First-principles data

Crystal	System	Theory	Remark	Molecular adsorption energy (negative if bound) [eV]
clean W(110) surface	MoOCl4 adsorbed on a full inhibitor layer of (dimethylamino)trimethylsilane (bound by SiMe3(NMe2) → SiC5H14N* + ½ H2; 2.0 per nm²), A = 1.48 nm² per cell	r2SCAN+rVV10	not checked against measurements; the inhibitors move aside, over an unknown barrier	-4.74